Computed values

Crystal	Case	Functional	Remark	Result
monoclinic hafnium oxide	Si–Mg complex (Si(Hf)–Mg(Hf)), charge -1, spin 1/2, about C1 symmetry, nucleus: Si with 5 O at 1.67 to 1.84 Å, part of the defect, 1.72 Å from the atom with the most spin	PBEsol on HSE06 geometries	this charge is never the stable one	net unpaired spin inside the atomic Voronoi polyhedron -0.001 electrons
4H-silicon carbide	Ta on the Si site, 4H polytype, charge -1, spin 1, on the quasi-cubic site of Si, about C3v symmetry, nucleus: C with 3 Si at 1.83 to 1.84 Å and 1 Ta at 2.07 Å, 2.07 Å from the atom with the most spin, mean of 3 alike	hybrid DFT (HSE06)	-	net unpaired spin inside the atomic Voronoi polyhedron 0.063 electrons; atomic s spin population ρs (PAW sphere) -0.002 electrons; l = 1 component of the spin population in the atom's PAW sphere -0.004 electrons